Within r²SCAN, the recoil ejection of CH3 from the surface of Si(111), with one CH3 on each top Si atom (kick along the outward normal to the group CH3 as a whole, which has 1 C-Si bond to the surface and whose C lies 0.40 Å below the highest atom, 1.15 nm² cell at 0 K) (remark: this method missed its lab check on differences between elements' cohesive energies) is found to have a ΔE for removal of neutral CH3 to infinity (all atoms frozen) of 3.45 eV.